crystal & symmetry & system & theory & remark & result \\
\hline
(100)-oriented SrRhGe3 surface & I4mm & film thickness 8.8 Å & MGGAC & - & vacuum work function 3.85 eV \\
YFe4Sn6 & - & (001) thin film, ca. 9 Å thick, in the ordered crystal's own setting & AM05 & - & density of electronic states g(E) within roughly 0.2 eV on either side of the Fermi level 0.784 states/eV per atom; DOS spin polarization near E_F -31.13 %; highest spin magnetic moment among all atomic sites 1.837 μ_B \\
Cu2HgI4 & P-42m & neutral Hg on the I site, vs. pure elements, 28 atoms/cell & MACE-MPA-0 (machine-learned potential) & - & energy of formation 1.08 eV \\
PdPtGe & I-4m2 & Co-for-Pt substitution, doped with 25% cobalt & N12 & - & density of electronic states g(E) within roughly 0.4 eV on either side of the Fermi level 0.394 states/eV per atom \\
Ba2In5Ga3 & P-4m2 & neutral Ga vacancy (4-fold site), 30-atom cell, from the pure elements & HSE06 & doubtful: it includes the strain energy of another functional's geometry & energy of formation 0.67 eV \\
SrSi7P10 & P1 & - & PBEsol & - & Voigt–Reuss–Hill shear modulus 33.46 GPa; E_Hill 83.50 GPa; Poisson's ratio (Voigt–Reuss–Hill average) 0.248 \\
Rb2Te5 & C2/m & neutral Te vacancy (3-fold site), 28-atom simulation cell & HSE06 & - & calculated widest band gap in the vicinity of the Fermi level 1.123 eV; calculated occupied-unoccupied gap 1.123 eV \\
InGaP2 & R-3m & neutral In on the P site (next to 1 P), vs. pure elements, 32 atoms/cell & BEEF-vdW & doubtful & energy of formation 1.48 eV \\